Task: estimate the RPBE on r²SCAN geometries result for a Mg dopant on a Nb site in Nb₂N (niobium subnitride) [P-31m] (rich limits set by the pure elements or spontaneous vacancies, ignoring other compounds) (remark: not checked against measurements).
Answer: Mg impurity formation energy in the Nb-rich limit, referenced to bulk Mg 1.14 eV and Mg impurity formation energy in the N-rich limit, referenced to bulk Mg -0.08 eV

Task: estimate the r²SCAN with half a core hole result for an O atom (neighbours Ga at 1.80 Å (which has 4 O), Ga at 1.85 Å (4 O), In at 2.24 Å (6 O); 1.92 Å from the defect) at an O vacancy (charge +2; the missing O was bonded to 3 Ga; nearest metals Ga at 2.2 Å, Ga at 2.5 Å, Ga at 2.6 Å, Ga at 2.8 Å and Ga at 3.1 Å) in amorphous In-Ga mixed oxide with a molar In-to-Ga ratio of 2:1 (1 eV broadening, energy scale calibrated to ZnO's measured peak) (remark: such values missed their lab check; a learned potential made the glass; the structure isn't a minimum in HSE06).
Answer: onset energy of the oxygen K-edge NEXAFS spectrum at the 0.25 Mb level 532.54 eV, normalized first moment of the O K-edge XAS spectrum over 528–548 eV 539.22 eV, O K-edge NEXAFS peak position (1st of 4) 534.6 eV, O K-edge photoabsorption peak location (no. 2 of 4) 538.1 eV, position of the 3rd of 4 oxygen K-edge X-ray absorption peaks 544.2 eV and O K-edge XAS peak position (4th of 4 peaks) 546.2 eV